rhombohedral ordered CdS0.5Se0.5 in R3m, biaxially strained by -2% in the (0001) plane / SevenNet-l3i5+D3(BJ) (machine-learned potential) (remark: without LO-TO splitting) / top optical phonon 268 cm-1